Simulation summary

[r2SCAN+rVV10] (0001)-oriented intermetallic Sc₄Co₂Cu surface [R-3m], 7.0 Å thick film: density of states within about 0.2 eV of the Fermi level = 0.915 states/eV per atom
[GGA-PBEsol] Pd3Cu2 [P4/mmm]: volume = 13 Å³/atom
[r2SCAN+rVV10] VW3Cr4 [P4/mmm], (110) surface, 6.3 Å film: surface energy = 3.9 J/m2
[r²SCAN] Ag₄SiGeTe₆ [Cm]: energy of mixing from Ag2SiTe3 and Ag2GeTe3 in the Cmc21 structure = -0.260 meV/atom
[LDA] potassium copper niobium selenide K₂CuNbSe₄ [Fddd], (010) slab, 16.7 Å thick film (remark: doubtful: it includes the strain energy of another functional's geometry): surface energy = 0.3 J/m2
[r²SCAN] RhNiSi4 [R-3m]: volume = 14 Å³/atom
[PET-OMat-S (machine-learned potential)] BiO2 [P-1], Re substituting for Bi (6-fold site), 1 in 12: substitution energy = -3.8 eV
[HSE] LaPt4CuGa2 [R-3m], (11-20) surface, 4.2 Å film (remark: doubtful): density of states within about 0.2 eV of the Fermi level = 0.388 states/eV per atom
[GGA-PBEsol] chalcopyrite MgSnSb₂: calculated band gap = 0.3 eV
[HSE06+D3(BJ)] titanium molybdenum sulfide TiMo₂S₆ [Cm], atomically thin sheet, layer count 2 (remark: doubtful): ionization energy = 6.5 eV
[HSE] (100)-oriented intermetallic MgAgCu₂ surface [I-4m2], 5.8 Å thick film (remark: doubtful): work function = 4.1 eV
[HISS] cadmium mercury zinc telluride CdHgZn₃Te₅ [R3m]: calculated smallest direct gap = 1.481 eV, hole mass (harmonic mean over directions) = 0.249 m_e
[GGA-PBEsol] intermetallic Co₃PdNi [Cmcm]: lowest optical phonon at the zone centre (negative if imaginary) = 49.34 cm⁻¹
[r2SCAN+SOC] (010)-oriented intermetallic MgPtPd₄ surface [Cmmm], 11.6 Å thick film (remark: doubtful: it includes the strain energy of another functional's geometry): surface energy = 1.7 J/m2
[r²SCAN] VMo2O8 [P-3m1]: net moment = 0.1 μB/atom
[GGA-PBEsol] In₄N₂AsSb [Pmm2], tellurium on the arsenic site (Te(As)), substituted fraction x = 1/4: substitution energy = 0.0 eV
[r²SCAN] beryllium copper iodide BeCu₂I₄ [I-42m], (101) slab, 21.0 Å thick film: calculated smallest direct gap = 2.903 eV
[WC] TiRu3Al2, (010) film, about 13 Å thick ({110} on the underlying cubic axes), with Ge for the outermost Al: density of states within about 0.2 eV of the Fermi level = 0.540 states/eV per atom
[r2SCAN+SOC] Hf2Ti4In2C [I4/mmm], (101) surface, 14.7 Å film (remark: doubtful: it includes the strain energy of another functional's geometry): surface energy = 1.7 J/m2
[r²SCAN] barium titanate [C222₁], scandium on the barium site (Sc(Ba)) (site 2 of 2), substituted fraction x = 1/6: calculated widest gap near the Fermi level = 2.775 eV, calculated gap between filled and empty levels = 0.000 eV; vs expt.: undoped BaTiO3 (P4mm): band gap 3.23 eV
[r²SCAN] zirconium zinc nitride Zr₂ZnN [Cmcm]: density of states within about 0.4 eV of the Fermi level = 0.421 states/eV per atom, shear modulus (Hill average) = 95.27 GPa, Young's modulus (Hill average) = 235.8 GPa, Poisson's ratio (Hill average) = 0.238, longitudinal speed of sound in a polycrystal = 6.305 km/s, transverse speed of sound in a polycrystal = 3.698 km/s
[GGA-PBEsol] IrNi5 [Amm2], (010) surface, 7.6 Å film: density of states within about 0.2 eV of the Fermi level = 1.742 states/eV per atom, spin polarisation near the Fermi level = -45.94 %, largest spin moment on one atom = 0.820 μB
[rVV10] hexagonal gallium(II) sulfide, germanium on the gallium site (Ge(Ga)), substituted fraction x = 1/16 (remark: doubtful): substitution energy = 1.7 eV
[HSE] intermetallic Nb₂RhAl₃ [P6₃/mmc] (remark: doubtful: it includes the strain energy of another functional's geometry): energy of formation = -0.7 eV/atom
[HSE] (11-20)-oriented CsMoTeO₆ surface [P312], 8.0 Å thick film (remark: doubtful: it includes the strain energy of another functional's geometry): surface energy = 0.2 J/m2
[rMS-RPBEl] manganese rhodium antimonide Mn₂Rh₃Sb [P-3m1], copper on the manganese site (Cu(Mn)), substituted fraction x = 1/12: density of states within about 0.4 eV of the Fermi level = 0.417 states/eV per atom, spin polarisation near the Fermi level = 20.24 %, net spin moment of the cell = 53.4 μB, largest spin moment on one atom = 3.925 μB
[GGA-PBEsol] Ni2Ge3O8 [C2/m], (110) surface, 9.8 Å film: largest spin moment on one atom = 1.558 μB
[GGA-PBEsol] VFeMnGeN [Fmmm] (remark: doubtful): energy of formation = -0.5 eV/atom
[HISS+SOC] intermetallic Ba₂PtAuAl₄, (010)-oriented film, approximately 8 Å thick, indexed in the ordered unit cell, with In on the outermost Al sites: calculated band gap = 0.0 eV
[GGA-PBEsol] intermetallic Mg₂LaZn₂Sn₂, (11-20)-oriented film, approximately 9 Å thick, indexed in the ordered unit cell, with Cd on the outermost Mg sites (remark: doubtful: the cells may differ in a second way, such as a distortion that only some of them made, so their differences needn't come from the stated change): density of states within about 0.2 eV of the Fermi level = 0.360 states/eV per atom
[r²SCAN] Hf3VAl2C2 [P3m1]: density of states within about 0.2 eV of the Fermi level = 0.423 states/eV per atom
[HSE] La₅CSe₄ [I4], phosphorus on the selenium site (P(Se)), substituted fraction x = 1/12: density of states within about 0.4 eV of the Fermi level = 0.350 states/eV per atom